Calculated properties

a-Zr–W (62 at.% Zr and 38 at.% W)
functional: r²SCAN
remark: a learned potential made the glass; this method failed its lab check
total thermal conductivity (300 K): 5.73 W/mK
electronic contribution to the thermal conductivity at 300 K: 5.19 W/mK
vibrational thermal conductivity at 300 K: 0.54 W/mK

a-Mo–W–Ni–Si (38 at.% Mo, 18 at.% W, 13 at.% Ni and 31 at.% Si)
functional: r²SCAN
remark: a learned potential made the glass; this method failed its lab check
total thermal conductivity (300 K): 4.61 W/mK
electronic contribution to the thermal conductivity at 300 K: 4.05 W/mK
vibrational thermal conductivity at 300 K: 0.57 W/mK

a-Mo–Ta–Si (68 at.% Mo, 26 at.% Ta and 6 at.% Si)
functional: r²SCAN
remark: a learned potential made the glass; some cells are partly ordered; this method failed its lab check
total thermal conductivity (300 K): 6.66 W/mK
electronic contribution to the thermal conductivity at 300 K: 6.05 W/mK
vibrational thermal conductivity at 300 K: 0.62 W/mK

a-Ni–Ta–B (50 at.% Ni, 12 at.% Ta and 38 at.% B)
functional: r²SCAN
remark: a learned potential made the glass; this method failed its lab check
total thermal conductivity (300 K): 4.70 W/mK
electronic contribution to the thermal conductivity at 300 K: 4.08 W/mK
vibrational thermal conductivity at 300 K: 0.62 W/mK